Computed values

NaLuCl₄ in No. 13 | r2SCAN+rVV10 | net magnetization 0.0 μ_B/atom
spinel lithium manganese(III,IV) oxide | DFT-PBE | net magnetization 0.7 μ_B/atom
Ti5Fe4Al7 in P4mm | DFT-PBE | net magnetization 0.0 μ_B/atom
Ac₂CuNiO₅ in No. 65 | DFT-r2SCAN | net magnetization 0.0 μ_B/atom